[optB86b-vdW] Cs2RbRhF6 [R-3]: calculated band gap = 2.22 eV
[DFT-PBEsol] Sn4CuPd2 [R-3m, rhombohedral], (10-10) in-plane biaxial strain of +0.8%: calculated band gap = 0.00 eV
[DFT-HSE06] AuHf2B2 [Cmmm, orthorhombic]: calculated band gap = 0.00 eV
[DFT-HSE06] Pd3Au3Cu3InSn2 [P-1]: calculated band gap = 0.00 eV
[HSE12+SOC] TaLuS4 [C2/c, monoclinic], under uniaxial strain of +1.5% in the [001] direction, other dimensions fixed: calculated band gap = 1.53 eV
[DFT-HSE06] MgCa2PAs [Cmc21, orthorhombic], biaxially strained by +2.4% in the (010) plane, cell otherwise fixed: calculated band gap = 2.00 eV
[DFT-HSE06] Ru4NbWTi2 [P4/mmm, tetragonal]: calculated band gap = 0.00 eV
[GLLB-SC] Na2TaBiO6 [R3], +1.6% biaxial strain in the (0001) plane, other dimensions held: calculated band gap = 2.68 eV